Computed values

[RPBE on r²SCAN geometries] ZrSi2 (space group Cmcm), Zn on Si's site, the lowest of the inequivalent sites, rich limits set by the pure elements or spontaneous vacancies, ignoring other compounds (remark: not checked against measurements): dissolution energy of Zn from bulk Zn (Zr-rich) = -0.66 eV, dissolution energy of Zn from bulk Zn (Si-rich) = 0.17 eV
[PBEsol on rescaled r²SCAN geometries] trimolybdenum silicide (space group Pm-3n, No. 223), V_Mo–S complex, S coordination: 6 Mo + 3 Si, incl. E_f of the Mo vacancy, μ_S from S2(g), μ_Mo from elemental Mo (remark: not checked against measurements): E_sol (no ZPE) = 0.97 eV, ZPE-corrected solution energy (ZPE from r2SCAN) = 1.00 eV
[PBEsol on r²SCAN geometries] iridium dioxide (space group P4_2/mnm, No. 136), substitutional Os impurity at the O site (remark: not checked against measurements): E_sol(Os) vs. bulk Os and O2 = 7.48 eV
[DFT (r2SCAN)] AlMo3 (space group Pm-3n, No. 223), substitutional Zr impurity at the Mo site (remark: not checked against measurements): heat of solution of zirconium (references: bulk Zr and bulk Mo) = 0.26 eV